Ruthenium-99 Mössbauer spectra of Ru4 Ta3 Zr1 (space group No. 47) was studied in DFT (r2SCAN), where its average isomer shift relative to Ru metal equals 0.00 mm/s. Within DFT (r2SCAN), ruthenium-99 Mössbauer spectra of Co1 Ga4 Ru3 (space group No. 123) is found to have an average isomer shift relative to Ru metal of -0.58 mm/s. Within DFT (r2SCAN), ruthenium-99 Mössbauer spectra of Ir1 Ru3 Ti4 (space group No. 47) is found to have an average isomer shift relative to Ru metal of 0.01 mm/s. Ruthenium-99 Mössbauer spectra of La1 Na1 O8 Ru2 (space group No. 1) was studied in DFT (r2SCAN), where its average isomer shift relative to Ru metal equals 0.40 mm/s.